We ran HISS on a sulfur atom occupying a carbon lattice site next to a carbon self-interstitial (S_C–C_i) in 4H-silicon carbide (C(h) site, total magnetization 1 μ_B (q = +1) and 0 μ_B (q = 0), metastable structure at q = +1) (remark: it has rearranged away from the named sites; such values missed their lab check) and found that its lattice relaxation energy in charge state +1, starting from the relaxed structure of charge state 0 is 0.85 eV and its lattice relaxation energy in charge state 0, starting from the relaxed structure of charge state +1 is 0.95 eV.

We ran HISS on a magnesium atom occupying an aluminum lattice site (Mg_Al) in sapphire (alumina) (μ_tot(q = +1) = 2 μB, μ_tot(q = 0) = 1 μB) (remark: from an extrapolated curve; such values missed their lab check) and found that its lattice relaxation energy in charge state +1, starting from the relaxed structure of charge state 0 is 1.55 eV and its HR factor, q = +1, starting at the q = 0 geometry is 25.